First-principles data

LiF (100), reaction Li* + F* + SiH4(g) → Li vacancy + LiH(g) + SiH3F(g) at a top Li atom (originally bonded to 5 F), 1.18 nm² slab cell
functional: r2SCAN+rVV10
remark: this method missed its lab check on which materials etch
overall reaction energy per atom removed: 5.14 eV

triclinic HZO (P-1), Na atom occupying a Zr lattice site (Na<sub>Zr</sub>), chemically ordered alloy
functional: r2SCAN with HSE06 band edges + a polaron self-interaction correction
remark: an unsure finite-size correction; a charge may not be stable
no-phonon line energy for electron trapping by the defect in charge state -2: 3.79 eV
E<sub>rel</sub> (e⁻ capture at q = -2): 1.34 eV
average phonon energy ⟨ħω⟩ for electron trapping at a defect of charge -2: 59 meV
lower limit of the Huang-Rhys parameter for electron capture at q = -2: 22.8
classical electron capture barrier ΔE<sub>b</sub> (initial charge -2): 1.13 eV
PL FWHM (300 K, electron capture, initial charge -2): 0.73 eV